Calculated properties

| Crystal | Space group | Case | Method | Remark | Energy of formation [eV/atom] | measured |
|---|---|---|---|---|---|---|
| InSbTe3 | R3m | two-dimensional crystal, 1 layer | PBEsol+D3(BJ) | doubtful: it includes the strain energy of another functional's geometry | 0.0 | - |
| Hf2Zr2WC5 | R-3m | - | DFT (PBEsol) | - | -0.8 | - |
| RhPd2 | C2/m | - | MACE-MPA-0 (machine-learned potential) | - | 0.1 | - |
| ScCuTe2 | P3m1 | - | MACE-MPA-0 (machine-learned potential) | - | -0.8 | - |
| Hf2Sn2Se5S3 | - | two-dimensional crystal | DFT (PBE) | - | -0.8 | - |
| Cd3SSe2 | R3 | - | LAK | doubtful: it includes the strain energy of another functional's geometry | -0.9 | - |
| ferroelectric orthorhombic hafnia | - | - | MACE-MPA-0+D3(BJ) (machine-learned potential) | - | -3.8 | HfO2 (phase not stated): formation enthalpy = -1114 kJ/mol (298 K) |
| TiZrC2 | P4/mmm | - | PET-OMAD-S (machine-learned potential) | - | -0.8 | - |
| MnCo2 | P-3m1 | - | DFT (PBEsol) | doubtful: it includes the strain energy of another functional's geometry | 0.1 | - |
| CdSn5O6 | Pmm2 | - | rVV10 | - | -1.3 | - |
| Tl2BiSbSe4 | C2/m | - | PET-OMat-S (machine-learned potential) | - | -0.4 | - |
| AlIn3P2O10 | P1 | - | r2SCAN+rVV10 | doubtful: it includes the strain energy of another functional's geometry | -2.3 | - |
| Fe2CoNi2 | Cm | - | rev-vdW-DF2 | doubtful: it includes the strain energy of another functional's geometry | 0.0 | - |
| Ge2N2O | Cmc21 | - | DFT-LDA | doubtful: it includes the strain energy of another functional's geometry | -0.8 | - |
| Hg2ZnTe3 | Imm2 | - | rSCAN | doubtful: it includes the strain energy of another functional's geometry | -0.3 | - |
| BaSrCa2Ti4O12 | I4/mmm | - | DFT (PBE) | - | -3.1 | - |
| TaWSe4 | Pmmn | sheet, 1 layer | PBE+D3(BJ) | - | -0.6 | - |
| AgFeAs | P4/nmm | - | DFT (PBE) | doubtful: it includes the strain energy of another functional's geometry | 0.0 | - |
| HfZrSe4 | R-3m | - | MACE-MPA-0 (machine-learned potential) | - | -1.1 | - |
| ScInAlN3 | P3m1 | - | DFT (PBE) | - | -0.8 | - |
| ordered Bi2Se2.5Te0.5 | C2/m | two-dimensional crystal, 1 layer | PET-OMat-S+D3(BJ) (machine-learned potential) | - | -0.3 | - |
| matlockite-type BaFI | - | - | r2SCAN meta-GGA | doubtful: it includes the strain energy of another functional's geometry | -3.3 | - |
| TiTaSi4 | Amm2 | - | SevenNet-0 (machine-learned potential) | - | -0.5 | - |
| Co2PtAl | Pmmm | - | DFT (PBEsol) | - | -0.3 | - |
| MgZn2Te3 | P3m1 | - | PET-MAD-S 1.6 (machine-learned potential) | - | -0.7 | - |
| MgZnSnGeO6 | R3 | - | MACE-MPA-0 (machine-learned potential) | - | -2.0 | - |
| Pd4S | P-421c | - | SevenNet-l3i5 (machine-learned potential) | - | -0.2 | formation enthalpy = -16.5 kcal/mol (298 K) |
| TiW4 | C2/m | - | DFT (PBE) | - | -0.1 | - |
| Ga3As2Sb | P3m1 | - | DFT (PBEsol) | doubtful: it includes the strain energy of another functional's geometry | -0.2 | - |
| WSeTe | P63mc | - | vdW-DF-cx | doubtful: it includes the strain energy of another functional's geometry | -0.3 | - |
| tetradymite-type Sb2SeTe2 | - | two-dimensional crystal, 1 layer | PET-MAD-S 1.6+D3(BJ) (machine-learned potential) | - | -0.2 | - |
| Ga3AsBi2 | Imm2 | - | PBE+D4 | doubtful: it includes the strain energy of another functional's geometry | 0.0 | - |